Simulation summary

Calculations on the (110) surface plane of ordered Zr2.5Ti0.5Zn2 in #123 (9.2 Å thin film) with PET-OMAD-S (machine-learned potential) yield an E_surf of 1.64 J/m2. With r2SCAN, we obtain for B4P2AsSb in #8 a formation energy from the elements of -0.11 eV atom⁻¹. With HSE06, we obtain for In3AsS2 in #71 a density of states N(E) averaged over approximately E_F ± 0.2 eV of 0.227 states/eV per atom. With PBEsol, we obtain for the (001) surface plane of Pd-Au-Sn compound Pd3AuSn in #15 (4.6 Å thin film) a density of states N(E) averaged over approximately E_F ± 0.2 eV of 0.420 states/eV per atom. With r2SCAN+rVV10, we obtain for the (110) surface plane of platinum palladium boride Pt2PdB in #63 (9.7 Å thin film) a density of states N(E) averaged over approximately E_F ± 0.2 eV of 0.557 states/eV per atom. Calculations on the barium copper silver oxide Ba2CuAg3O4 in #12 with r2SCAN+rVV10 (remark: doubtful: it includes the strain energy of another functional's geometry) yield an enthalpy of mixing ΔH_mix from the I41/amd end members BaAg2O2 and BaCu2O2 of -3.007 meV per atom. With r2SCAN, we obtain for the Sc-Pt-Pd-Ni compound ScPtPdNi in #47 a cell length a of 3.785 Å, a lattice constant b of 3.929 Å and a unit cell dimension c of 3.954 Å. With r2SCAN, we obtain for the V_{Ge}⁰ defect (site 2 of 2) in Si3CGe2 in #20 (24-atom supercell, referenced to the pure elements) a formation enthalpy of 2.41 eV. With HSE06, we obtain for the Mg-Hf-Zr-Ni compound Mg3HfZr2Ni3 in #38 a mean atomic volume of 17.1 Å³ per atom. Calculations on the (010) surface plane of Ag-Cu compound Ag7Cu2 in #2 (9.6 Å thin film) with HSE06 (remark: doubtful) yield a density of states N(E) averaged over approximately E_F ± 0.2 eV of 0.276 states/eV per atom. With r2SCAN, we obtain for the (110) surface of Zr2Ag3 in I4/mmm (4.7 Å film) an average distance from each atom to its closest neighbor of 2.840 Å, an extent of the slab's atomic coordinates along the surface normal of 2.453 Å and a minimum nearest-neighbour distance of 2.822 Å. Calculations on a slab model of the (11-20) surface of Co-Ni compound Co2Ni7 (film thickness ~8 Å, {211}-oriented with respect to the parent cubic axes, Cu in place of the outermost Ni) with r2SCAN yield a density of states N(E) averaged over approximately E_F ± 0.2 eV of 0.914 states/eV per atom, a spin polarization ratio near the Fermi energy of -72.72 % and a highest spin moment of any atom of 2.030 μB.